Simulation summary

Nb2TiHf2N5 (#107)
functional: PBE
formation energy: -1.46 eV/atom